First-principles data

When CuY2S (Cmcm, #63) is calculated with HSE06, the computed band-gap energy is 0.00 eV.

When Ba5(PO4)3Cl (P63/m) is calculated with HSE06, the computed band-gap energy is 6.85 eV.

We ran G0W0 with spin-orbit coupling on ZnSn(BO3)2 (R-3) and found that its computed band-gap energy is 6.04 eV.

We ran HSE06 on BaInAlTe4 (P4/nbm) and found that its computed band-gap energy is 1.66 eV.